r2SCAN meta-GGA predicts that a Mn-for-vanadium substitution (next to 2 Ti, 3 V and 9 W) in Ti2V5W5 [P3m1, No. 156] (substituted fraction x = 1/15) has a DOS within ~0.4 eV of EF of 1.083 states/eV per atom.

r2SCAN meta-GGA gives a Sr-for-K substitution in a sheet of KOsOBr4 (substituted fraction x = 1/4) a DOS within ~0.4 eV of EF of 0.551 states/eV per atom, a spin polarization near the Fermi level of -6.75 % and a largest on-site spin moment of 0.129 μ_B.

SG4 predicts that a Hg-for-Ga substitution in Ca3Pt4Ga4 [I-42m, No. 121] (substituted fraction x = 1/12) has a DOS within ~0.4 eV of EF of 0.366 states/eV per atom.

r2SCAN meta-GGA gives Ti substituting for Ta in TaW7 [P-4m2] (1 in 4) a DOS within ~0.4 eV of EF of 0.520 states/eV per atom.

r2SCAN meta-GGA predicts that a Cd-for-Al substitution in Nb2AlC MAX phase [P6_3/mmc, No. 194] (12.5% Cd doping) has a DOS within ~0.4 eV of EF of 0.364 states/eV per atom.

HSE03 predicts that a Zr-for-Ta substitution (site 3 of 3) in Ta3TiVC5 [R3m, No. 160] (substituted fraction x = 1/12) (remark: doubtful: the cells may differ in a second way, such as a distortion that only some of them made, so their differences needn't come from the stated change) has a DOS within ~0.4 eV of EF of 0.255 states/eV per atom.

r2SCAN meta-GGA predicts that a Pd-for-Cu substitution (site 1 of 3) in Co6NiCu3 [P3m1, No. 156] (16.7% Pd doping) has a DOS within ~0.4 eV of EF of 0.730 states/eV per atom, a spin polarization near the Fermi level of -61.45 %, a net spin magnetization integrated over the cell of 23.23 μ_B and a largest on-site spin moment of 1.980 μ_B.

HSE06 hybrid DFT gives a Sb-for-Si substitution in SrPt3Si2 [P6/mmm, No. 191] (5.56% Sb doping) a DOS within ~0.4 eV of EF of 0.371 states/eV per atom.

r2SCAN meta-GGA predicts that YRh3P [I4mm, No. 107] has a DOS within ~0.4 eV of EF of 0.575 states/eV per atom.

GGA-PBEsol gives ordered Zr0.375Ti0.625Si [Pm, No. 6] a DOS within ~0.4 eV of EF of 0.377 states/eV per atom.

SOGGA predicts that a W-for-Nb substitution in a sheet of Nb3Br8 (substituted fraction x = 1/9) (remark: doubtful: the average over energy may be far from the value at the Fermi level itself, and can even change the other way) has a DOS within ~0.4 eV of EF of 0.235 states/eV per atom.

DFT-LDA predicts that a Hf-for-Ti substitution (next to 2 Ir and 6 Ru) in Ti6Ru5Ir [Immm, No. 71] (substituted fraction x = 1/12) has a DOS within ~0.4 eV of EF of 0.560 states/eV per atom.

HSE06 hybrid DFT predicts that a W-for-vanadium substitution in L10 VRh (substituted fraction x = 1/16) has a DOS within ~0.4 eV of EF of 0.763 states/eV per atom.

r2SCAN meta-GGA predicts that a B-for-Te substitution in A15 Nb3Te (substituted fraction x = 1/8) has a DOS within ~0.4 eV of EF of 0.465 states/eV per atom.

HISS gives ScAgAl [P-62c] a DOS within ~0.4 eV of EF of 0.270 states/eV per atom.

HSE06 hybrid DFT predicts that Hf2Ta3Si4 [P2_1/c, No. 14] has a DOS within ~0.4 eV of EF of 0.283 states/eV per atom.